Calculated properties

According to hybrid DFT (HSE06), ErSrBaSbO6 [Cm] (remark: 4f levels left out) has a theoretical minimum direct band gap of 5.66 eV and a theoretical E_g^SOC of 5.62 eV. At the DFT (r2SCAN) level, AgMnO4 [I41/a] shows a magnetic moment of 0.00 μB/atom. At the DFT (r2SCAN) level, BaTiO4BF [P1] shows a magnetic moment of 0.00 μB/atom. At the DFT (PBEsol) level, Al11Cu5Li16 [F-43m] (wavelength: 633, thickness: 10) shows a reflectance difference between polarizations at 633 nm of 0 points and an a* minus b* in the CIE L*a*b* colour space of 27. According to DFT (r2SCAN), LiNdTe5Se [Pmmn] has an ω_p (E ∥ a) of 8.58 eV, a plasma frequency along the b axis of 8.91 eV, a Drude plasma frequency for E ∥ c of 0.09 eV and an average plasma frequency parallel to the layers calculated with r2SCAN of 8.75 eV. According to DFT (r2SCAN), CdBi2O4 (110) [P42/mbc] has a γ_surf of 0.35 J m⁻². According to hybrid DFT (HSE06), Ge3As4 [Pnma] has a theoretical band gap of 1.28 eV. According to strained cells' levels (r2SCAN, without spin-orbit coupling), Sc3Tl3Te2Se4 [C2/m] (temperature: 900, bands: hse06, carriers: electrons, doping: 19) has an electron deformation potential of 1.8 eV. According to r2SCAN+rVV10, Al2In4S9 [P63cm] has a formation enthalpy of -0.88 eV per atom. According to r2SCANh, Ti4Hg2LaNaO12 [Imm2] (spin-paired calculation) has a formation enthalpy of -2.74 eV per atom. At the DFT (r2SCAN) level, Al22Mn3C14 [P2/c] (remark: the magnetic order is undecided) shows a maximum local magnetic moment of 3.26 μ_B, a J_s of 0.22 T, an abs((N_↑ − N_↓)/(N_↑ + N_↓)) at E_F of 37 % and an energy of the lowest non-ferromagnetic order relative to the ferromagnetic state of 0.0 meV per magnetic atom. According to DFT (r2SCAN), WYN3 [C2/c] has a formation enthalpy of -1.21 eV per atom. At the hybrid DFT (HSE06) level, SrLu3GaSiO9 [P21/c] shows a theoretical band gap of 5.54 eV. According to DFT (r2SCAN), the (110) surface of Pd2AgHg [P4/mmm] has a γ_surf of 1.04 J m⁻². According to DFT (r2SCAN), Ni6FeMn3 [Cm] has a maximum local magnetic moment of 3.63 μ_B, a J_s of 1.86 T, an abs((N_↑ − N_↓)/(N_↑ + N_↓)) at E_F of 53 % and an energy of the lowest non-ferromagnetic order relative to the ferromagnetic state of 19 meV per magnetic atom. According to r2SCAN+rVV10, Sn6In6LaTl3Te18 [R32] has a theoretical band gap of 0.46 eV.